Formula, Symmetry, Case, Method, Remark, Result
Ta₅N₆, "P6₃/mcm, hexagonal", "F at an interstitial site, energetically preferred site, F with 6 N and 2 Ta neighbors, HF as the F source, H₂ released", RPBE on rescaled r²SCAN geometries, "not checked against measurements; the real crystal is probably full of vacancies, unlike this ideal one", heat of solution without zero-point correction 3.10 eV; solution energy E_sol with r²SCAN ZPE 3.06 eV
a regular Si-O bond near the interface of nitrided SiO2 on Si(001), -, "0.9 Å into the amorphous SiO2 from interface 1, total charge 0, reaction: among the atoms of Si-O + HF, a step that breaks F-H and forms Si-F and O-H", r2SCAN, one path at one site in one model; not checked against measurements, "IS energy referenced to the separated reactants, neutral site and gas-phase HF -0.27 eV; relative energy of the final state (zero: separated neutral site and HF gas molecule) 0.74 eV"
Ta, Im-3m, "randomly placed Ag atoms on Ta sites, 6.0 per 100 lattice sites, atoms at rest, averaged over directions", r²SCAN + Kubo-Greenwood on PBEsol geometries, -, ρ_res 29.4 μΩ-cm; concentration-normalised residual resistivity of the defects 4.9 μΩ cm per % of sites
Ge(100)-(2×1) with H-Ge-Ge-H surface dimers, -, "reaction Ge-H* + AlCl3 → Ge-AlCl2* + HCl (ligand exchange on a hydrogen-ended surface), 1.28 nm² surface cell", ωB97M-V//r²SCAN+rVV10, not checked against measurements, "adsorption energy before reaction, E(adsorbed) − E(separated) -0.91 eV"
low-density non-crystalline InGaZnO₄ (mass density 5.53 g/cm³), -, "O atom (neighbours Zn at 1.94 Å (which has 4 O), Zn at 1.97 Å (2 O), Ga at 1.97 Å (4 O), In at 2.15 Å (5 O); 3.28 Å from the defect) at an O vacancy holding one H (charge 0; as H on metal; the missing O was bonded to 1 In and 2 Zn; nearest metals Zn at 1.5 Å, Zn at 2.2 Å, In at 2.3 Å, Ga at 3.0 Å and Zn at 3.4 Å)", LAK on r²SCAN geometries, a learned potential made the glass; it may ionize in a larger cell; this form is never the stable one in HSE06, l = 0 component of the spin population in the atom's PAW augmentation sphere 0.004 electrons; spin-up minus spin-down p occupancy of the atom's PAW sphere 0.037 electrons
(0001)-oriented beta-Si₃N₄ with surface concentrations of 6.0 NH₂/nm2 and 6.0 NH/nm2, -, "reaction Si-N-H* + Si2Cl6 → Si-N-Si(SiCl3)Cl2* + HCl (next cycle's ligand exchange; following N-H* + SiCl4 → N-SiCl3* + HCl and then N-SiCl3* + NH3 → N-SiCl2(NH2)* + HCl and then N-SiCl2(NH2)* + NH3 → N-SiCl(NH2)2* + HCl and then N-SiCl(NH2)2* + NH3 → N-Si(NH2)3* + HCl; the grafted Si is bonded to one NH of the surface; SiCl3 = trichlorosilyl), 1.50 nm² supercell", HSE06-D3(BJ)//r²SCAN+rVV10, -, "calculated thin-slab band gap including surface states before the reaction 4.11 eV; energy of the slab's highest occupied state with respect to vacuum prior to reaction -4.95 eV; slab ε_LUMO referenced to the vacuum level (before reaction) -0.84 eV; calculated transition-state bandgap of the thin slab with surface states included 4.21 eV; calculated final-state band gap Eg of the thin slab (with surface states, without any gas-phase product) 4.25 eV; post-reaction HOMO level of the slab relative to E_vac (any gaseous by-product removed) -5.66 eV"
"Si-doped layered hexagonal AlN with charge-compensating cation vacancies (Si on 6.25%, vacancies on 2.08% of cation sites), layers held flat", -, "epitaxial constraint: wurtzite-phase (0001), biaxial strain +1%, single quasirandom configuration, Al₄₄Si₃N₄₈", HSE06 on r²SCAN+rVV10 geometries, this method missed its lab check, calculated Eg (counting any defect levels) 4.6 eV
unmodified AlN (101̄0) surface, -, "ordered monolayer of the amine C12H27N (R-NH2 → RNH2*, R = dodecyl), 2-molecule cell, 2.59 molecules/nm²", rev-vdW-DF2, "protons moved, so the layer isn't quite the equation's product", N_gauche in the tails 0 per cell; mean number of adsorbate–substrate bonds 1.5 per molecule; mean molecule–substrate nitrogen–aluminum bond distance 1.99 Å